compound  space group  system  method  remark  formation energy [eV]
MgCd4HgTe6  Cm  neutral Te vacancy (site 6 of 6), 36-atom cell, from the pure elements  PET-MAD-S 1.6 (machine-learned potential)  -  2.1
GaFeZr4  P4/mcc  neutral Ga self-interstitial, 24-atom cell, from the pure elements  r2SCAN  -  0.0
Al2CrTa3C2  P3m1  neutral Cr vacancy defect, 32-atom cell, from the pure elements  SevenNet-0 (machine-learned potential)  -  2.2
Cd2Mg2Se3Te  Cm  neutral Se vacancy defect (next to 1 Cd and 3 Mg), 32-atom cell, from the pure elements  r2SCAN+SOC  doubtful: it includes the strain energy of another functional's geometry  4.0
ordered PbS0.25Se0.75  P2_1/m  neutral S vacancy defect, 32-atom cell, from the pure elements  r2SCAN  -  2.5
SnInNi3Se2  R-3m  neutral Se self-interstitial, 28-atom cell, from the pure elements  r2SCAN  -  2.7
Ag2Ni7  P-31m  neutral Ni on the Ag site, 27-atom cell, Ni-rich  rVV10  doubtful: it includes the strain energy of another functional's geometry  0.0
KAs4O6Br  P6/mmm  neutral K interstitial, 36-atom cell, from the pure elements  HSE06  doubtful: it includes the strain energy of another functional's geometry  1.7
ordered PtS1.25Te0.75  Pm  neutral Pt vacancy defect (site 1 of 4), 24-atom cell, from the pure elements  HSE06  doubtful: it includes the strain energy of another functional's geometry  3.6
Rh4Sn5  Fmmm  neutral Rh vacancy (site 3 of 3), 36-atom cell, Rh-rich  BEEF-vdW  doubtful: it includes the strain energy of another functional's geometry  1.0
In8CoCa2  P4/mmm  neutral In self-interstitial, 33-atom cell, from the pure elements  PBEsol  -  1.6
AlHf2Si2  Immm  neutral Si vacancy defect, 30-atom cell, from the pure elements  PET-MAD-S 1.6 (machine-learned potential)  -  1.5
ordered Ga0.75Al0.25P  I2_12_12_1  neutral P vacancy defect (next to 4 Ga), 32-atom cell, from the pure elements  r2SCAN+D3(BJ)  doubtful: it includes the strain energy of another functional's geometry  4.0
RbCsTeSe  P3m1  neutral Te self-interstitial, 36-atom cell, from the pure elements  MS1  doubtful: it includes the strain energy of another functional's geometry  1.2
Ag3Pd12Rh  P4/mmm  neutral Pd vacancy defect (site 2 of 5), 32-atom cell, from the pure elements  PBEsol  -  1.4
Al2In4N3P3  Cm  neutral In vacancy defect (next to 1 N and 3 P), 36-atom cell, from the pure elements  r2SCAN  -  2.6
Cu2YCaGe2  P-3m1  neutral Cu on the Ge site, 24-atom cell, from the pure elements  vdW-DF-C09  doubtful: it includes the strain energy of another functional's geometry  1.6
Hf2Ti3C2N3  R-3m  neutral C vacancy defect, 40-atom cell, from the pure elements  PBEsol  -  1.3
TiCu2Al  P4mm  neutral Ti vacancy (site 2 of 3), 48-atom cell, from the pure elements  PBEsol  doubtful  3.3
Bi5PtSr8  I-4  neutral Bi vacancy defect (site 1 of 2), 28-atom cell, from the pure elements  PBEsol  -  1.2
AlCa3Na3Sb4  P6_3mc  neutral Na vacancy defect, 44-atom cell, from the pure elements  PBEsol  doubtful  1.4
AgPdPtMg  Pmmm  neutral Mg vacancy defect, 32-atom cell, from the pure elements  r2SCAN-L  doubtful: it includes the strain energy of another functional's geometry  2.8
TiCdInCl6  P312  neutral In self-interstitial, 27-atom cell, from the pure elements  LDA  doubtful: it includes the strain energy of another functional's geometry  0.7
In7PAs4Sb2  R3m  neutral As-on-In antisite (site 3 of 7), 42-atom cell, from the pure elements  optB86b-vdW  doubtful: it includes the strain energy of another functional's geometry  1.0